Simulation summary

When cubic Cu4 Mn1 Sc1 (F-43m) is calculated with LDA, the volume is 12.8 Å³/atom. When cubic In2 Na1 Pt1 (Fm-3m) is calculated with r2SCAN+rVV10, the bulk modulus is 88 GPa. We ran r2SCAN+rVV10 on a tetragonal In1 Mg2 N4 Nb1(213) slab (I-42m) (remark: may be polar) and found that its surface energy is 2.35 J/m2. When monoclinic Al1 Mg1 Na1 P2 (P2_1/c) is calculated with r2SCAN, the energy of formation is -0.79 eV/atom.